Simulation summary

tetragonal AlHfTaO6 in P4_2nm, using the AlGeTaO6 cell parameters | mBJ | hole mass (harmonic mean over directions): 1.998 m_e
orthorhombic TeO2 (tellurium(IV) oxide) in Ima2 | LAK (remark: doubtful) | hole mass (harmonic mean over directions): 1.931 m_e
Cs2SnCl5Br in I4mm, on the lattice of Cs2GeCl5Br | DFT-LDA (remark: doubtful) | hole mass (harmonic mean over directions): 1.240 m_e
KRb3Li4Te4 in I4mm, -1.5% biaxial strain in the (001) plane, other dimensions held | DFT-LDA | hole mass (harmonic mean over directions): 0.665 m_e
orthorhombic LaAuO3 in Ama2 | r2SCAN meta-GGA | hole mass (harmonic mean over directions): 1.620 m_e
triclinic C16H14IN3S2 in P1, 3 GPa | rVV10 (remark: doubtful) | hole mass (harmonic mean over directions): 6.559 m_e
rhombohedral BaB2HfO6 in R-3 | rSCAN | hole mass (harmonic mean over directions): 2.872 m_e
rhombohedral SiCl3 in R-3, strained +0.75% in shear between [1-100] and [11-20] | r2SCAN+D3(BJ) (remark: doubtful) | hole mass (harmonic mean over directions): 2.318 m_e
trigonal SnMg5Se4Te2 in P3m1 | r2SCAN meta-GGA | hole mass (harmonic mean over directions): 1.903 m_e
trigonal Al2TeO6 in P-31m | SCAN | hole mass (harmonic mean over directions): 0.961 m_e
triclinic C10H11NTe in P-1 | r2SCAN+D3(BJ) | hole mass (harmonic mean over directions): 3.209 m_e
orthorhombic CI2Se4 in Pna2_1, 4 GPa | r2SCAN+rVV10 | hole mass (harmonic mean over directions): 1.440 m_e
tetragonal MgCd3Te4 in I-42m, +1.5% biaxial strain parallel to (110), zero out-of-plane strain | r2SCAN meta-GGA | hole mass (harmonic mean over directions): 0.293 m_e | energy relative to the unstrained cell: 3.883 meV/atom | mean in-plane stress, positive in tension: 1.289 GPa
orthorhombic GaB2P3 in Imm2 | TASK | hole mass (harmonic mean over directions): 0.255 m_e
monoclinic Zn4SbP3Cl4 in Cm | rev-vdW-DF2 | hole mass (harmonic mean over directions): 0.384 m_e
TaO2 in I41/a | r2SCAN meta-GGA | hole mass (harmonic mean over directions): 2.562 m_e
monoclinic In3Al3As4P2 in Cm, 1 GPa | GGA-PBEsol | hole mass (harmonic mean over directions): 0.199 m_e
SnGeSi2O8 in P3 | optB88-vdW | hole mass (harmonic mean over directions): 2.401 m_e
tetragonal Sc4InN5 in I4/m | r2SCAN meta-GGA | hole mass (harmonic mean over directions): 0.452 m_e
orthorhombic SrLuAgSSe2 in Cmcm | r2SCAN meta-GGA | hole mass (harmonic mean over directions): 0.446 m_e
rhombohedral TlICl6 in R-3m | mBEEF | hole mass (harmonic mean over directions): 2.458 m_e
triclinic Ga2Te2ClBr in P1, ordered variant in P1 | rVV10 | hole mass (harmonic mean over directions): 0.619 m_e | energy relative to the Cm order: 0.749 meV/atom
AuRhO2 in R-3m | mBJ | hole mass (harmonic mean over directions): 2.402 m_e | median energy of the optical transitions: 4.350 eV
monoclinic Ba2Ca4Si3GeO14 in Pm | r2SCAN meta-GGA (remark: doubtful) | hole mass (harmonic mean over directions): 4.872 m_e